Simulation summary

Calculations on the Σ11 (332)[1-10] symmetric tilt grain boundary in diamond-cubic Ge with HSE06 (remark: from thin grains and few k-points, so it can be tenths of an eV off; may depend on the cell's size) yield a calculated band gap of 0.59 eV, a highest occupied level relative to the bulk valence band maximum of -0.12 eV and a lowest empty level relative to the bulk conduction band minimum of -0.24 eV.
With r2SCAN ΔSCF on r2SCAN+rVV10 geometries, we obtain for a surface Al atom (bonded to 9 Al, and to S of the adsorbate; 0.2 Å above the adsorbate-free surface's top heavy atom) beside intact adsorbed EtSH on clean Al(111) (surface concentration Γ = 0.91 nm⁻²) (remark: its lab check passed, but had no case like this) a core-level Al 2p3/2 binding energy (from the Fermi level, calibrated to one measured line) of 72.97 eV, a core-level Al 2p3/2 binding-energy shift (relative to the substrate's own line) of 0.32 eV, an initial-state part of the Al 2p3/2 shift (relative to the substrate's own line) of 0.35 eV and a final-state (screening) part of the Al 2p3/2 shift (relative to the substrate's own line) of -0.03 eV.
Calculations on interstitial H near the interface of Al2O3 on As-terminated In0.5Ga0.5As(001) (in In$_{0.5}$Ga$_{0.5}$As, 1.6 Å from interface 2 (lower As-terminated In$_{0.5}$Ga$_{0.5}$As(001) face/Al$_{2}$O$_{3}$), bonded to 1 As for q = +1 and 1 As for q = -1) with HSE06 (remark: one site in one model) yield a net spin moment (charge state +1) of 0.00 μB, a length of the H atom's shortest bond, to As (charge state +1) of 1.512 Å and an intrinsic atomic orbital (IAO) charge of the H atom (charge state +1) of 0.01 e.
With HSE06 ΔSCF on r2SCAN+rVV10 geometries, we obtain for a surface Hf atom (bonded to 6 O, and to N of the adsorbate; 1.2 Å below the adsorbate-free surface's top heavy atom) beside reacted SiMe2(NMe2)2 (split into C4H12NSi (on Hf and O) and C2H6N (on Hf)) on clean ($\bar{1}$11)-oriented monoclinic HfO$_{2}$ surface (surface concentration Γ = 0.76 nm⁻²) (remark: its lab check passed, but had no case like this; its calibration, in a metal, may not carry over; other products may be lower; less sure for a transition metal in a compound) a core-level Hf 4f7/2 binding energy (from the vacuum level of the adsorbate-free surface, calibrated to one measured line) of 20.99 eV.
Calculations on CH$_{3}$C(CH$_{2}$)OH adsorbed on the Mo (110) facet with rev-vdW-DF2 yield a zero-point energy change on adsorption of -0.05 eV, a net Bader charge on the adsorbate of -0.75 e, a work function change on adsorption (one adsorbate per 1.12 nm²) of -0.59 eV and a highest harmonic wavenumber of the adsorbate of 3521 cm-1.
Calculations on the N dopant at the O site of amorphous In-Ga-O with cation ratio In:Ga = 2:1 (fourfold O site in the pristine host with Ga at 1.90 Å and In at 2.14, 2.20 and 2.43 Å, E$_{F}$ = E$_{C}$, ½N$_{2}$ and ½O$_{2}$ as references) with HSE06 (relaxed in HSE06) (remark: a learned potential made the glass; not checked against measurements, and a related check on crystals missed; one site in one model) yield a formation energy (charge +1) of 5.45 eV, a formation energy (charge 0) of 4.94 eV and a formation energy (charge -1) of 4.14 eV.
Calculations on an O atom (bonded to 2 In, 1 Ga and 1 Zn; to 1 In, 1 Ga and 1 Zn without the defect; 2.95 Å from the defect) at an O vacancy holding one H (charge +1; as H on metal; the missing O was bonded to 1 In and 2 Ga; nearest metals Ga at 1.8 Å, Ga at 2.0 Å, In at 2.5 Å, In at 3.2 Å and Zn at 3.2 Å) in InGaZnO$_{4}$ quenched into the amorphous state at 270 K ps⁻¹ with r²SCAN (remark: such values missed their lab check; a learned potential made the glass; includes a lasting rearrangement of the glass) yield a quadrupole coupling C_Q of ¹⁷O of 3.58 MHz and a field-gradient asymmetry η of 0.47.
With r2SCAN+rVV10 on r2SCAN geometries, we obtain for an excess Cu atom in non-crystalline Ga$_{2}$O$_{3}$ (E$_{F}$ = E$_{g}$/2 above the VBM) (remark: not checked against measurements; a learned potential made the glass) a most stable charge state of 2 e.
With rev-vdW-DF2//r2SCAN+rVV10, we obtain for the etch step (*O)4Si + HF(g) + HF(g) → (*O)3SiF + *OH + HF(g) (HF breaking the Si-O back bond, with a second HF as the proton's relay) on bare α-quartz SiO2(0001), closed by siloxane bridges (1.44 nm² cell) (remark: r2SCAN+rVV10 missed its lab check on barriers; a higher saddle may lie on the way; a lower path may exist) an activation barrier (from the adsorbed state) of 3.02 eV, a transition-state energy (relative to the separated reactants) of 2.40 eV and a reverse barrier (from the adsorbed products) of 3.09 eV.
With optB88-vdW//rev-vdW-DF2, we obtain for an adlayer of atomic C on Sc/Si-terminated ScSi(010) (axes c < a < b) (1.16 nm² cell) (remark: not checked against measurements) a mean formation energy per adsorbate (0.9 per nm², against CH4(g) and H2(g)) of 2.20 eV.
With r²SCAN, we obtain for an O vacancy (charge +1; the missing O was bonded to 4 In; nearest metals In at 2.2 Å, In at 2.3 Å, In at 2.5 Å, In at 2.7 Å and Ga at 3.3 Å) in non-crystalline In–Ga–Zn oxide with [In]:[Ga]:[Zn] = 4:1:1 (remark: not checked against measurements; a learned potential made the glass; it may ionize in a larger cell; this form is never the stable one in HSE06) a standard deviation of the whole ESR pattern from In, Ga and H hyperfine splittings of 192.1 mT, a standard deviation of the whole ESR pattern from In, Ga and H hyperfine splittings (without the nucleus that adds most) of 139.2 mT and a participation ratio of the spin (as a share of a cell of about 170 atoms) of 0.106.
With r2SCAN+rVV10, we obtain for SiH$_{2}$Cl$_{2}$ on beta-Si$_{3}$N$_{4}$ (0001) having 6.0 OH/nm² plus 6.0 NH/nm² (non-dissociative adsorption, θ = 0.67 nm⁻²) (remark: the surface is metastable, as it has a lower form) a net Bader charge on the adsorbate of 0.02 e and a vacuum level shift on adsorption of -0.03 eV.
Calculations on yttrium substituting for hafnium in HZO (HfZrO$_{4}$) (Pc) (total magnetic moment 1 μB for q = 0 and 0 μB for q = -1) with DD-r2SCAN (remark: the same atoms are lower as another defect; such values missed their lab check) yield an effective phonon energy (charge 0, along the 0/-1 configuration coordinate) of 27 meV, a relaxation energy (charge -1, from the geometry of charge 0) of 1.35 eV, a Huang Rhys factor (charge -1, from the geometry of charge 0) of 39, an effective phonon energy (charge -1, along the 0/-1 configuration coordinate) of 30 meV and an emission width at 0 K (electron capture at charge 0) of 0.56 eV.
Calculations on polar Pca2₁ ZrO$_{2}$ containing Sc on 6.25% of cation sites together with compensating O-site vacancies on 1.56% of O sites (uniform cation-plane-crossing switching path through Pbcm (oxygen crosses), (001) film, ε$_{biax}$ = -3%, one quasirandom Zr$_{30}$Sc$_{2}$O$_{63}$ cell) with r2SCAN+rVV10 yield a volume per cation site (at the transition state) of 32.53 Å³ and a calculated band gap (at the transition state) of 3.55 eV.
Calculations on the gas-phase dissociative electron attachment e⁻ + OtBu → Me2CO + CH3⁻ (parent molecule: tert-butoxyl radical) with ωB97M-V//ωB97X-D3(BJ) (remark: not checked against measurements) yield a thermochemical threshold energy at 0 K of 0.06 eV.
With HSE06-D3(BJ)//r2SCAN+rVV10, we obtain for the reaction Cu* + 2 Cl* + 2 HI(g) → Cu vacancy + CuI2(g) + 2 HCl(g) at a top Cu atom (originally bonded to 4 Cl) on (001)-oriented CuCl$_{2}$ surface (surface area of 1.67 nm² per cell) (remark: r2SCAN+rVV10 missed its lab check on which materials etch; a lower magnetic state may exist; its electronic state is in doubt) an overall reaction energy per atom removed of 2.86 eV.
With r2SCAN + Boltzmann transport with a constant mean free path, we obtain for D022 VNi$_{3}$ (I4/mmm) (r2SCAN-optimized geometry) (remark: not checked against measurements) a transverse orbital magnetoresistance Δρ/ρ (averaged over three axes, with field times mean free path at 100 T nm) of 0.21 %, a transverse orbital magnetoresistance Δρ/ρ (averaged over three axes, with field times mean free path at 1000 T nm) of 12 %, a longitudinal orbital magnetoresistance Δρ/ρ (averaged over three axes, with field times mean free path at 100 T nm) of 0.15 % and a longitudinal orbital magnetoresistance Δρ/ρ (averaged over three axes, with field times mean free path at 1000 T nm) of 10 %.
Calculations on CH$_{2}$NH(a) → CH$_{2}$N(a) + H(a) on the Si-terminated (111) face of TiSi$_{2}$, Strukturbericht C54 with harmonic transition-state theory on RPBE//rev-vdW-DF2 yield a log10 of the forward rate constant in s⁻¹ (200 °C) of 1.1, a log10 of the forward rate constant in s⁻¹ (300 °C) of 3.2, a log10 of the forward rate constant in s⁻¹ (400 °C) of 4.7, a log10 of the backward rate constant in s⁻¹ (300 °C, per site at unit coverages) of 5.6 and a log10 of the reaction probability per collision from the gas (300 °C) of -6.6.
With LDA, we obtain for wurtzite GaN co-doped with Mg (4.17% of cation sites) and Ta (2.08% of cation sites) (no applied stress, one SQS realization with cell contents Ga$_{45}$Mg$_{2}$TaN$_{48}$) (remark: the same calculation in r2SCAN+rVV10 missed its lab check) an optical permittivity perpendicular to c of 5.72 and an optical permittivity along c of 5.93.
With PBEsol, we obtain for HfNi$_{3}$ (P6$_{3}$/mmc) (r2SCAN-optimized geometry) a product ρλ of resistivity and mean free path (constant mean free path, along a) of 49.1 ×10⁻¹⁶ Ω m², a product ρλ of resistivity and mean free path (constant mean free path, along c) of 18.3 ×10⁻¹⁶ Ω m² and a product ρλ of resistivity and mean free path (constant mean free path, from the conductivity's mean over directions) of 31.5 ×10⁻¹⁶ Ω m².
Calculations on the gas-phase reaction Co(Me-amd)2 → Co(Me-amd)(CH3) + CH3NCNCH3 (Me-amd: N,N'-dimethylacetamidinate) with optB88-vdW//PBE0-D3(BJ) (remark: the same calculation in ωB97M-V missed its lab check on main-group barriers; the saddle lies below the separated products; a ground state's spin is unsure; a bond opens before this saddle, over an unknown barrier) yield an activation enthalpy at 298 K (one step) of 201.7 kJ/mol.
Calculations on SiC(CH3)(NCH3)2 adsorbed on Ir(111) with optB88-vdW//rev-vdW-DF2 (remark: the same calculation in rev-vdW-DF2 missed its lab check) yield a formation energy (against CH4(g), NH3(g), SiH4(g) and H2(g)) of 3.92 eV.
Calculations on selenium on a lattice site in carbon (C) (Fd$\bar{3}$m) (most stable configuration of each charge state) with HSE06 (remark: it may have changed its form) yield a change in formation energy at +1% strain under uniaxial stress along [110] in the most favourable orientation (charge 0) of -716 meV.
With ωB97M-V/SMD//B3LYP-D4, we obtain for the aqueous cleavage of the Zn-O bond of Zn(OH)(H2O)2-OZn(OH)(H2O)2 (a cluster model of an oxide of In, Ga, Zn or Sn, such as IGZO or ITO) by HF with H3O⁺ (1 M pre-complexed etchant, +3 explicit H2O, new metal-ligand bond forms first) (remark: this method missed its lab check; the change with temperature is unreliable; the metal has fewer neighbors than in many solids, so may react far more easily than its film; the metal may hold too few waters; ωB97M-V's barriers on metals are below measured ones; forms with a further bridge, which can be much lower, were left out) a Gibbs energy barrier at 80 °C (largest rise from the reactants or any minimum reached first) of 27.3 kJ/mol and a log10 of the Eyring rate per bond in s⁻¹ (80 °C, 1 mol/L of preassociated etchant) of 8.8.
Calculations on the reaction OOH* → OH* + O* on Cu(111) with optB88-vdW//rev-vdW-DF2 (remark: the same calculation in rev-vdW-DF2 missed its lab check) yield an activation barrier from the adsorbed reactant of 0.00 eV.
Calculations on the reaction Ru(EtCp)2 → C14H17Ru* + H* (by C-H scission; Ru(EtCp)2 = bis(ethylcyclopentadienyl)ruthenium) at a full inhibitor layer of acetic acid (bound by AcOH → C2H3O2* + ½ H2; 7.6 per nm²), less one molecule per cell, on clean Ru(0001) (A = 1.57 nm² per cell) with optB88-vdW//r2SCAN+rVV10 (remark: not checked against measurements) yield a transition-state energy (relative to the separated reactants) of 0.58 eV, an activation barrier (from the adsorbed state) of 1.39 eV, a shift of the transition-state energy by the inhibitor (inhibited less uninhibited surface, each at its best site) of 2.26 eV and a reaction energy (from the separated reactants to the adsorbed products) of 0.11 eV.
With r2SCAN+rVV10, we obtain for the removal of one surface atom as AlF3(g) on AlN(10$\bar{1}$0) slab with 3.2 HF per nm² adsorbed on its originally bare surface (surface area of 0.93 nm² per cell) (remark: not checked against measurements; an upper bound) a removal energy (at the easiest site found, with any ligands taken from the surface) of 7.60 eV.
Calculations on gaseous GaH2(NHtBu)⁺ (doublet, cation of: (tert-butylamido)dihydridogallium) with ωB97X-D3(BJ) yield a zero-point energy of 4.115 eV.
With r²SCAN, we obtain for S in place of Al at the Σ = 7 (321) symmetric tilt grain boundary (tilt axis [$\bar{1}$11]) in CsCl-type NiAl (solute coverage of one atom per 0.92 nm²) (remark: not checked against measurements) a Rice-Wang change in the work of separation per solute atom (negative if embrittling) (solute at its most stable site on either fracture surface) of -1.84 eV, a change in the work of separation per area (solute at its most stable site on either fracture surface) of -0.32 J/m² and a free-surface segregation energy from a substitutional site in bulk NiAl (negative if bound) (solute at its most stable site on either fracture surface) of -3.08 eV.
Calculations on erbium substituting for aluminum in α-aluminum oxide (zero net charge) with PBEsol yield an on-site force constant of Er (softest direction) of 17.7 eV/Å², an on-site force constant of Er (intermediate direction) of 31.7 eV/Å² and an on-site force constant of Er (stiffest direction) of 31.7 eV/Å².
With r2SCAN+rVV10, we obtain for (Al + F)-doped rutile TiO$_{2}$ (8-f.u. cell, 1 Ti replaced with Al, 1 O replaced with F) (MoO$_{2}$-clamped (110) epitaxial film, most stable arrangement identified, space group P1, ideal rutile axis convention with a ≤ b) (remark: not checked against measurements; undoped rutile TiO2 comes out much too soft; includes local shifts around the defects) a mean polar displacement of Ti along a of 0.026 Å, a mean polar displacement of Ti along b of 0.027 Å and a mean polar displacement of Ti along c of 0.038 Å.
Calculations on amorphous gallium zinc oxide (Ga:Zn = 2:1) with self-trapped holes forming a peroxide defect of charge +2 (within a few Å of an O site at E$_{V}$, initial d(O–Zn) = 1.86, 1.87, 1.90 Å) with HSE06 (remark: a learned potential made the glass; not checked against measurements, and a related check on crystals missed; one site in one model) yield a transition level below conduction band (+2/0) of 2.39 eV and a transition level above valence band (+2/0) of 0.44 eV.